Computed values

interstitially incorporated Co in amorphous Y2O3, charge 0, mean over cells' lowest sites by DFT (r2SCAN) (remark: a learned potential made the glass) -> Bader charge of Co 0.14 e, net spin moment 1 μB
pristine Co(0001), surface Co atom (bonded to 9 Co, and to N of the adsorbate; 0.3 Å above the adsorbate-free surface's top heavy atom) beside intact adsorbed NMe3, coverage 1.19 per nm² by r2SCAN on r2SCAN+rVV10 geometries -> Bader charge of Co (ground state) 0.16 e, Bader charge of Co (with the core hole, counting its charge) 0.04 e, local spin moment of Co (ground state) 1.86 μB, local spin moment of Co (with the core hole) 0.58 μB
bare CoSi2(111), ending in a Si-Co-Si trilayer, surface Co atom (bonded to 7 Si, and to In of the adsorbate; 0.6 Å below the adsorbate-free surface's top heavy atom; one of 3 alike) beside reacted InMe3 (split into CH3In (on Co and Si), CH3 (on Co and Si) and CH3 (on Si)), coverage 0.91 per nm² by r2SCAN on r2SCAN+rVV10 geometries (remark: other products may be lower) -> Bader charge of Co (ground state) -1.12 e, Bader charge of Co (with the core hole, counting its charge) -0.80 e, range of the initial-state Co 2p3/2 shifts over the like atoms (highest less lowest) 0.09 eV
an extra Co atom in amorphous Al3O3N, charge +1, mean over cells by DFT (r2SCAN) (remark: a learned potential made the glass) -> Bader charge of Co (at the start of migration) 0.66 e, net spin moment (at the start of migration) 2 μB, distance from Co to its nearest atom (at the start of migration) 2.00 Å, strain energy of the glass (at the start of migration) 0.79 eV
MoSi2 (space group I4/mmm), cleavage through a sheet of Co on Mo sites in the (001) plane, C11b structure, 2.44 Co per nm² or 1 per 4 primitive cells of the plane, neutral cell, cut between atomic planes 1.33 Å apart, with Si outermost on both sides, with Co in the crystal before cleaving by DFT (r2SCAN) -> Bader charge of Co -0.15 e, shortest Co-Si distance 2.572 Å, magnetic moment of Co 1.12 μB, expansion normal to the sheet -0.05 Å
zirconium(IV) carbide (space group Fm-3m), vacancy-mediated migration of Co, on Zr's site, paired with a vacancy of Zr by DFT (r2SCAN) -> Bader charge of Co (in the lowest state) 0.49 e, magnetic moment of Co (in the lowest state) 0.82 μB, relaxation volume (in the lowest state) 2.4 Å³, shortest Co-C distance (in the lowest state) 1.76 Å
interstitially incorporated Co in amorphous Si4O5N2, charge 0, mean over cells by DFT (r2SCAN) (remark: a learned potential made the glass; an electronic state is unsure; charge or spin leaves the guest in some cells) -> Bader charge of Co (at the transition state of migration) 0.51 e, net spin moment (at the transition state of migration) 3 μB, distance from Co to its nearest atom (at the transition state of migration) 2.08 Å, strain energy of the glass (at the transition state of migration) 1.48 eV
an extra Co atom in amorphous HfAl2O5, charge +2, mean over cells' lowest sites by DFT (r2SCAN) (remark: a learned potential made the glass) -> Bader charge of Co 1.31 e, net spin moment 3 μB